Computed values

With r2SCAN on r2SCAN+rVV10 geometries, we obtain for a surface Rh atom (bonded to 9 Rh, and to S of the adsorbate; 0.1 Å above the adsorbate-free surface's top heavy atom; one of 3 alike) beside reacted SOCl2 (split into OS (on Rh) and 2 × Cl (on Rh)) on pristine Rh(111) (coverage 1.01 × 10¹⁴ cm⁻²) (remark: other products may be lower) a ground-state Bader charge of Rh of 0.02 e, a Bader charge of Rh with the core hole (hole charge included) of -0.09 e and a range (max − min) of Rh 3d5/2 shifts over like atoms in the initial-state approximation of 0.08 eV.